Q: What does DFT (r2SCAN) give for a two-dimensional structure of ordered InSe0.75S0.25 (remark: doubtful)?
A: The electron affinity χ is 4.3 eV.

Task: estimate the DFT (PBEsol) result for a two-dimensional structure of ordered Sn0.5Ge0.5Se (uniaxial strain of +3.2% in the sheet plane, transverse to the shortest primitive vector, no Poisson relaxation) (remark: doubtful).
Answer: electron affinity χ 3.5 eV

Task: estimate the optB86b-vdW result for a two-dimensional structure of Bi3SbTe6.
Answer: electron affinity χ 4.5 eV

Task: estimate the DFT (PBEsol) result for a two-dimensional structure of Ti2S2SeTe (keeping the Zr2S2SeTe lattice).
Answer: electron affinity χ 5.2 eV

Q: What does SCAN give for a two-dimensional structure of ordered WS0.5Se1.5 (uniaxial ΔL/L_0 = +3% along the in-plane direction orthogonal to a shortest lattice vector) (remark: doubtful)?
A: The electron affinity χ is 3.8 eV.

Q: What does DFT-LDA give for a two-dimensional structure of SnS (under an in-plane biaxial strain of +1.5%)?
A: The electron affinity χ is 3.4 eV.

Task: estimate the r²SCAN+rVV10 result for a two-dimensional structure of Ge3S2Se4 (remark: doubtful).
Answer: electron affinity χ 5.6 eV

Q: What does PBE+D3 give for a two-dimensional structure of GaSe (uniaxially strained by +1% along a shortest lattice vector)?
A: The electron affinity χ is 3.8 eV.

Q: What does HSE06@PBE give for a two-dimensional structure of GaTe?
A: The electron affinity χ is 3.6 eV.

Task: estimate the DFT (PBE) result for a two-dimensional structure of GeMoTe3 (remark: not the ground state; doubtful: a missing or small moment may come from starting with too little spin, or none).
Answer: electron affinity χ 4.4 eV

Q: What does DFT (PBEsol) give for a two-dimensional structure of W3S4Se2 (under an in-plane biaxial strain of +3%) (remark: doubtful)?
A: The electron affinity χ is 3.9 eV.

Q: What does DFT (PBE) give for a two-dimensional structure of BiSbTe3 (under an in-plane biaxial strain of +0.75%)?
A: The electron affinity χ is 4.4 eV.

Task: estimate the DFT (r2SCAN) result for a sheet of HfS2.
Answer: electron affinity χ 5.1 eV

Task: estimate the DFT (PBE) result for a two-dimensional structure of ordered InSe0.5S0.5 (remark: doubtful).
Answer: electron affinity χ 4.5 eV

Q: What does DFT (PBEsol) give for a two-dimensional structure of VReS4?
A: The electron affinity χ is 4.4 eV.

Q: What does DFT (PBEsol) give for a two-dimensional structure of HfSeS?
A: The electron affinity χ is 5.0 eV.

Task: estimate the DFT (PBE) result for a two-dimensional structure of HfSn2S6.
Answer: electron affinity χ 5.6 eV

Q: What does DFT (PBEsol) give for a two-dimensional structure of ordered MoSe0.5S1.5 (ε = +2.4% along the shortest lattice translation, zero transverse strain) (remark: doubtful)?
A: The electron affinity χ is 4.0 eV.

Task: estimate the DFT-LDA result for a two-dimensional structure of ordered WS1.5Se0.5 (remark: doubtful).
Answer: electron affinity χ 3.7 eV

Task: estimate the DFT (PBEsol) result for a sheet of PbSe (remark: doubtful).
Answer: electron affinity χ 2.7 eV

Q: What does HSEsol give for a sheet of CuF2 (+1.2% biaxial strain in its plane)?
A: The electron affinity χ is 5.2 eV.

Task: estimate the DFT (PBE) result for a two-dimensional structure of SnSSe (remark: doubtful).
Answer: electron affinity χ 5.5 eV

Q: What does DFT (PBE) give for a two-dimensional structure of ordered SnSe0.5Te0.5?
A: The electron affinity χ is 3.3 eV.

Q: What does HSE06@PBE give for a two-dimensional structure of Bi2BrICl4 (remark: doubtful)?
A: The electron affinity χ is 3.9 eV.